Calculated properties

crystal & system & method & remark & result \\
\hline
cubic SiC (3C, F-43m) with 3.12% of the carbon atoms replaced by thallium (1.5×10²¹ cm⁻³) & without spin-orbit coupling, periodic arrangement of neutral dopant atoms, undoped bulk r2SCAN cell dimensions & LAK on r2SCAN geometries & not checked against measurements & computed E − E_VBM of the second-lowest majority-spin impurity band in the gap, band average 1.77 eV; computed lower band edge of the next-to-lowest majority-spin impurity band in the gap, above E_V 1.64 eV; computed upper band edge of the second-lowest majority-spin defect band in the gap, relative to the valence band top 1.99 eV; occupancy of the second-lowest majority-spin band of impurity states in the forbidden gap 100 %; Tl-projected weight of the second-lowest majority-spin impurity band within the bandgap 31 %; proportion of the second-lowest in-gap impurity band localised on the neighbours of Tl (majority spin) 25 % \\
cubic BN (F-43m) with Ge on 1.56% of the N sites (1.3×10²¹ cm⁻³) & periodic array of neutral dopants, at the undoped r2SCAN lattice, site symmetry 3m, no spin-orbit coupling & HSE06 on r2SCAN geometries & not checked against measurements; another form is close in energy, and other methods may prefer it & computed E − E_VBM of the second-lowest majority-spin impurity band in the gap, band average 1.84 eV; computed lower band edge of the next-to-lowest majority-spin impurity band in the gap, above E_V 1.68 eV; computed upper band edge of the second-lowest majority-spin defect band in the gap, relative to the valence band top 2.01 eV; occupancy of the second-lowest majority-spin band of impurity states in the forbidden gap 100 %; Ge-projected weight of the second-lowest majority-spin impurity band within the bandgap 33 %; proportion of the second-lowest in-gap impurity band localised on the neighbours of Ge (majority spin) 27 % \\
BAs:O (F-43m, N_O = 5.7×10²⁰ cm⁻³, 1.56% of As sites) & periodically arranged neutral dopants, cell fixed to the undoped r2SCAN one, site point group mm2, spin-orbit interaction omitted & TASK on r2SCAN geometries & not checked against measurements; another form is close in energy, and other methods may prefer it & computed E − E_VBM of the second-lowest majority-spin impurity band in the gap, band average 0.73 eV; computed lower band edge of the next-to-lowest majority-spin impurity band in the gap, above E_V 0.57 eV; computed upper band edge of the second-lowest majority-spin defect band in the gap, relative to the valence band top 0.91 eV; occupancy of the second-lowest majority-spin band of impurity states in the forbidden gap 0.0 %; O-projected weight of the second-lowest majority-spin impurity band within the bandgap 3 %; proportion of the second-lowest in-gap impurity band localised on the neighbours of O (majority spin) 49 % \\
substitutionally Mo-doped MgZnO2 (Pmc21, 6.25% of Mg sites, 1.3×10²¹ cm⁻³) & ordered alloy, periodic array of neutral dopants, at the undoped r2SCAN lattice, site symmetry 1, no spin-orbit coupling & TASK on r2SCAN geometries & not checked against measurements; another form is close in energy, and other methods may prefer it; its carriers are neither clearly free nor bound & computed E − E_VBM of the second-lowest majority-spin impurity band in the gap, band average 2.78 eV; computed lower band edge of the next-to-lowest majority-spin impurity band in the gap, above E_V 2.78 eV; computed upper band edge of the second-lowest majority-spin defect band in the gap, relative to the valence band top 2.78 eV; occupancy of the second-lowest majority-spin band of impurity states in the forbidden gap 100 %; Mo-projected weight of the second-lowest majority-spin impurity band within the bandgap 77 %; proportion of the second-lowest in-gap impurity band localised on the neighbours of Mo (majority spin) 16 % \\
ZnO (space group P63mc) with 1.39% Mn occupancy of the Zn sites (5.9×10²⁰ Mn atoms per cm³) & without spin-orbit coupling, periodic arrangement of neutral dopant atoms, undoped bulk r2SCAN cell dimensions & LAK on r2SCAN geometries & not checked against measurements & computed E − E_VBM of the second-lowest majority-spin impurity band in the gap, band average 0.83 eV; computed lower band edge of the next-to-lowest majority-spin impurity band in the gap, above E_V 0.81 eV; computed upper band edge of the second-lowest majority-spin defect band in the gap, relative to the valence band top 0.85 eV; occupancy of the second-lowest majority-spin band of impurity states in the forbidden gap 100 %; Mn-projected weight of the second-lowest majority-spin impurity band within the bandgap 67 %; proportion of the second-lowest in-gap impurity band localised on the neighbours of Mn (majority spin) 22 % \\
SiGe:Mn (F-43m, N_Mn = 7.3×10²⁰ cm⁻³, 3.12% of Si sites) & ordered-alloy model without spin-orbit coupling, periodic arrangement of neutral dopant atoms, undoped bulk r2SCAN cell dimensions & LAK on r2SCAN geometries & not checked against measurements; its carriers are neither clearly free nor bound; the valence band edge is ill-defined & computed E − E_VBM of the second-lowest majority-spin impurity band in the gap, band average 0.43 eV; computed lower band edge of the next-to-lowest majority-spin impurity band in the gap, above E_V 0.24 eV; computed upper band edge of the second-lowest majority-spin defect band in the gap, relative to the valence band top 0.68 eV; occupancy of the second-lowest majority-spin band of impurity states in the forbidden gap 4 %; Mn-projected weight of the second-lowest majority-spin impurity band within the bandgap 21 %; proportion of the second-lowest in-gap impurity band localised on the neighbours of Mn (majority spin) 31 % \\